Computed values

According to PBEsol, lanthanum and fluorine co-doped monoclinic Hf$_{0.5}$Zr$_{0.5}$O$_{2}$ (P21/c) with cation-site and anion-site dopant fractions of 6.25% and 3.12% respectively (fully relaxed Hf$_{15}$Zr$_{15}$La$_{2}$O$_{62}$F$_{2}$ supercell, one special quasi-random structure) (remark: not checked against measurements) has an ε$_{∞}$ (mean) of 5.03.

According to r2SCAN, a Zn atom (bonded to 4 O; 3.88 Å from the defect) at interstitial H (charge +1; as a hydroxyl; nearest metals Zn at 2.5 Å, Zn at 2.5 Å, Zn at 2.5 Å, Zn at 2.9 Å and Ga at 2.9 Å) in amorphous Ga-Zn mixed oxide with a molar Ga-to-Zn ratio of 1:2 (remark: not checked against measurements; a learned potential made the glass; without the cell's charged background, about 0.2 eV higher per unit of positive charge; with the core hole its sign may differ) has an initial-state contribution to the Zn 1s binding energy shift from the average over Zn atoms in the defect-free film of 0.67 eV and a Zn 1s binding energy shift without final-state effects, relative to the same atom in the absence of the defect of -0.02 eV.

At the CCSD(T)//ωB97X-D3(BJ) level, the electron-attachment-induced cleavage of vapor-phase SiCl$_{2}$I into neutral SiClI and the atomic chlorine anion (remark: not checked against measurements) shows a thermodynamic threshold energy at 0 K of -0.68 eV.

According to transition-state theory on ωB97M-V//r²SCAN+rVV10, the reaction N-H* + Ru(tmm)(CO)3 → N-Ru(CO)3(tmm·H)* (Ru(tmm)(CO)3 = tricarbonyl(trimethylenemethane)ruthenium) at a full inhibitor layer of benzotriazole (bound by benzotriazole + NH2* → C6H4N3* + NH3; 3.4 per nm²), less one molecule per cell, on amorphous Si3N4 with 4.3 NH2 and 4.3 NH per nm² (1.16 nm² cell, gas at 10 Pa) (remark: not checked against measurements; from a constrained structure, not a true saddle; its edge-sharing tetrahedra may be unusually reactive; one patch of a glass that a learned potential made; the slab has a lower form; the true top may be higher; with estimated vibrations) has a log10[k(250 °C)/s⁻¹] for the adsorbed precursor state reacting of -0.6.

According to ωB97M(2) with measured sublimation enthalpies, the reaction Ru(CH2CHCH2)2(cod)(g) + 3 CH3CH2OH(g) → Ru(s) + 14/3 CH3CHCH2(g) + 3 CH3CHO(g) (cod: 1,5-cyclooctadiene) (remark: the same calculation in ωB97M-V missed its lab check) has an enthalpy change of the reaction at 298 K of 1.35 eV.

At the r²SCAN on r²SCAN+rVV10 geometries level, a B atom (bonded to 4 H and B) of intact adsorbed B2H6 on bare RuAl(110) surface (surface concentration Γ = 1.00 nm⁻²) (remark: at best metastable, as a reacted form is lower; a charge-transfer final state, so the main line may lie higher) shows a final-state Bader charge of B, including the core-hole charge of -0.23 e and an adsorbate's uptake of Bader electrons in response to core ionisation (overstates the charge transfer) of 0.81.

According to scalar-relativistic r²SCAN, an isolated system of one neutral scandium atom and one neutral tungsten atom (lowest-energy state found, classical scattering from the repulsive branch, as a function of c.m. collision energy) (remark: not checked against measurements) has a σ$_{m}$ at 100 eV of 4.05 Å², a σ$_{m}$ at 300 eV of 2.61 Å², a σ$_{m}$ at 1000 eV of 1.47 Å² and a σ$_{m}$ at 3000 eV of 0.779 Å².

At the r²SCAN+rVV10 level, a free-standing HfO$_{2}$ slab (parent phase: monoclinic P21/c, orientation: (010), cation layers: 6) (nothing adsorbed on either face) (remark: not checked against measurements) shows an effective CN in cation plane 1, numbered from the surface inward and averaged over both faces of 5.3, an effective CN in cation plane 2, numbered from the surface inward and averaged over both faces of 6.5 and an effective CN in cation plane 3, numbered from the surface inward and averaged over both faces of 6.6.

At the ωB97M-V//r²SCAN+rVV10 level, the reaction In(OCH3)2* + F* + Si(CH3)3(OCH3)(g) → In(OCH3)3* + SiF(CH3)3(g) at a top In atom (originally bonded to 3 O and 3 F) on fluorinated bixbyite In2O3(111), with 3.4 F per nm² (1.78 nm² cell) (remark: not checked against measurements) shows a ΔE of ligand uptake of -0.37 eV.

At the PBEsol level, H diffusion within the Σ5 symmetric tilt grain boundary with (310) boundary plane and [001] tilt axis in fcc Ag (remark: the same calculation in r2SCAN missed its lab check) shows an energy barrier for interstitial hydrogen migration parallel to [001] of 0.12 eV and an energy barrier for interstitial hydrogen migration parallel to [1-30] of 0.16 eV.

At the r²SCAN+rVV10 level, tetragonal HfO$_{2}$ (P42/nmc) whose cation sites are 3.12% Y and 3.12% Gd and whose O sites are 1.56% vacant for charge compensation (fully relaxed Hf$_{30}$YGdO$_{63}$ supercell, one special quasi-random structure) (remark: not checked against measurements) shows an ε$_{∞}$ (mean) of 4.72.

At the r²SCAN+rVV10 on rescaled r²SCAN geometries level, a neutral vacant Si site (Va$_{Si}$) in Ti$_{5}$Si$_{3}$ (space group #193) (μ_Si taken from the elemental phase) (remark: not checked against measurements) shows an E$_{form}$ of 4.19 eV.